Simulation summary

Sb-for-Si substitution at a Si dangling bond with three N back-bonds near the interface of Si3N4 on polar GaN surfaces, 5.1 Å into the amorphous Si3N4 from interface 2, the N face, (000-1), of GaN against Si3N4 by hybrid DFT (HSE06) (remark: one site in one model) => net spin magnetic moment in charge state +1 1 μ_B, minimum bond length at the Sb atom (Sb–N bond), charge state +1 1.987 Å, IAO charge of the Sb atom, charge state +1 1.25 e, maximum on-site spin moment from Hirshfeld partitioning, on N, charge state +1 0.59 μ_B
B+Y co-substituted AlN in the zinc blende structure (cation site fractions: B 4.17%, Y 4.17%), stress-free, one quasi-random Al44B2Y2N48 cell by r2SCAN+rVV10 (remark: not checked against measurements) => E − Ewz 55.0 meV per formula unit
B2 Hf1 (P6/mmm, #191), Ni_Hf by DFT (r2SCAN) => Bader charge on Ni 0.25 e, local magnetic moment on Ni 0 μ_B, trace of the relaxation volume tensor -1.3 Å3, d_min(Ni-B) 2.11 Å
H/Si(100)-(2×1) at 1 ML coverage (one H on each dimerized Si), band of the rock of CH3 bonded to N (the 2nd highest in wavenumber of 3 such; one mode per cell) at the reacting site after the step Si-H* + Mo(NtBu)2(NMe2)2 → Si-Mo(NtBu)2(NMe2)* + HNMe2, 1.2 nm² cell by rev-vdW-DF2 (remark: the product may have lower forms) => band position (harmonic approximation) 1102 cm⁻¹
O4 Si1 Zr1 (I4_1/amd, #141), P_Si, charge +1, D2d symmetry, atom: the defect's P, with 4 O as neighbours by DFT (r2SCAN) => Einstein frequency along the stiffest axis (all other atoms fixed) 805 cm⁻¹, single-atom vibrational frequency along the axis of intermediate stiffness with all other atoms frozen 705 cm⁻¹, Einstein wavenumber along the softest principal axis (all other atoms fixed) 704 cm⁻¹
(Na, B)-codoped w-ZnO with Na on 16.7% and B on 16.7% of cation sites, stress-free, one quasi-random Zn32Na8B8O48 cell by DFT (LDA) (remark: not checked against measurements) => electromechanical coupling factor kt² 10.9 %
gaseous W(CH3)4Cl2 by ωB97X-D3(BJ) => dipole moment μ 2.35 D
intermediate in the aqueous cleavage of the Si-H bond of Si(GeH3)3-H (a cluster model of SiGe) by water (helped by NH3), 3 further explicit waters, etchant at 1 mol/L, associative path; at this point: adduct by ωB97M-V/SMD//B3LYP-D4 => bond order (Wiberg) of the Si–H linkage to the departing fragment 0.89, IAO charge on the central Si atom 0.51 e, IAO-derived partial atomic charge on the H being displaced -0.15 e, bond order (Wiberg) of the new Si–O linkage 0.42
amorphous oxide with a metal composition of In:Ga:Zn = 2:1:3, O atom (bonded to 1 In and 3 Zn; 3.92 Å from the defect) at an O vacancy holding one H (charge +1; as H on metal; the missing O was bonded to 1 In, 1 Ga and 1 Zn; nearest metals Zn at 1.9 Å, In at 2.2 Å, In at 3.0 Å, Zn at 3.1 Å and Zn at 3.1 Å) by DFT (r2SCAN) (remark: such values missed their lab check; a learned potential made the glass; includes a lasting rearrangement of the glass) => nuclear quadrupole coupling constant C_Q of ¹⁷O -2.98 MHz, electric field gradient asymmetry parameter 0.81
metal-ferroelectric-metal stack of (001)-oriented P4mm KNbO3 and V(001) electrodes at zero bias, 17 cation planes thick, ending in KO, bcc V strained to fit the film, started as one domain, polarity named as it started, planes counted from the interface that the polarization points away from by r2SCAN+rVV10 (remark: not checked against measurements; the electrode is strained by up to 5.8%; the film split into two opposed domains, so its polarization and field are only means) => avg. cation Bader charge, cation plane no. 13 0.83 e, avg. cation Bader charge, cation plane no. 14 2.82 e, avg. cation Bader charge, cation plane no. 15 0.83 e, avg. cation Bader charge, cation plane no. 16 2.78 e, avg. cation Bader charge, cation plane no. 17 0.78 e
As on the Si site at the tetragonal MoSi2(110)‖bcc Ta(110) coincidence interface, one solute atom per 1.06 nm², matched at 3:7 surface cells, rotated by 24.7°, Ta strained by 1.4% and -3.1% by RPBE (remark: the same calculation in r2SCAN missed its lab check; an idealized interface, with no sites tried inside the Ta; the conductor would break within itself first) => free-surface minus interface segregation energy per solute atom (Rice-Wang, negative = embrittling), with the solute on the Ta fracture surface -1.61 eV
Si2Cl6* → 2 SiCl3* step on the Si-terminated CoSi2(111) surface at a precoverage of 3.6 CO per nm², 1.12 nm² cell by rev-vdW-DF2 (remark: this method missed its lab check on clean surfaces' barriers; only an estimate, as no saddle converged) => barrier height from the adsorbed reactant to the transition state 1.00 eV, transition-state level on the energy profile, with the gas-phase reactant as zero 0.39 eV
Ru (Fm-3m), in shear on (001) along [100], other stresses relaxed by RPBE (remark: past the first instability in r2SCAN) => shear stress based on instantaneous area at a shear strain γ of 7% 15.8 GPa, shear stress based on instantaneous area at a shear strain γ of 10.5% 22.6 GPa, shear stress based on instantaneous area at a shear strain γ of 14% 27.9 GPa, shear stress based on instantaneous area at a shear strain γ of 17.5% 31.9 GPa, shear stress based on instantaneous area at a shear strain γ of 21% 33.8 GPa, shear stress based on instantaneous area at a shear strain γ of 22.8% 33.6 GPa
gas-phase dissociative ionization e⁻ + GeMe3Et → GeMe3 + C2H5⁺ + 2 e⁻ by CCSD(T)//ωB97X-D3(BJ) (remark: not checked against measurements) => reaction threshold energy from thermochemistry at 0 K 11.44 eV
clean 4H-SiC(11-20) surface, C atom (bonded to H, N and C, and to C of the surface; one of 2 alike) of intact adsorbed pyridine, coverage 0.93 per nm² by r2SCAN ΔSCF on r2SCAN+rVV10 geometries => C 1s binding energy (referenced to the vacuum level of the adsorbate-free surface, calibrated to one measured line) 290.99 eV, EB(C 1s) − EB(substrate C 1s) 3.18 eV, initial-state component of the C 1s binding energy shift with respect to the substrate line 2.36 eV, core-hole screening contribution to the C 1s BE shift relative to the substrate signal 0.82 eV
chlorinated monoclinic HfO2(-111), with 9.2 Cl per nm², reaction Hf(CH3COO)4* → Hf vacancy + Hf(CH3COO)4(g) at a top Hf atom (originally bonded to 4 O and 3 Cl), 1.31 nm² cell by rev-vdW-DF2//r2SCAN+rVV10 (remark: not checked against measurements; includes the strain of a crowded layer; may include a rearrangement of the surface) => energy cost of releasing the etch product from the surface into the gas phase 3.07 eV